DFT results

DFT (r2SCAN) predicts that K2BaFe6O11 [P4bm, No. 100] has an enthalpy of formation of -1.89 eV per atom.
DFT (r2SCAN) predicts that UON [F-43m, No. 216] has an enthalpy of formation of -2.60 eV per atom.
DFT (PBE) gives CsCrP2S7 [C2, No. 5] an enthalpy of formation of -0.59 eV per atom.
DFT (PBE) predicts that RbCaAs [P4/nmm, No. 129] has an enthalpy of formation of -0.85 eV per atom.
optB86b-vdW gives PdSi2Se5 [Pm] an enthalpy of formation of -0.32 eV per atom.
r2SCAN+U predicts that copper metavanadate [Pm, No. 6] has an enthalpy of formation of -1.92 eV per atom.
DFT (r2SCAN) gives NbVSi [P-62m, No. 189] an enthalpy of formation of -0.66 eV per atom.
r2SCAN+U+rVV10 predicts that LiV2F6 [P42/mnm, No. 136] has an enthalpy of formation of -3.16 eV per atom.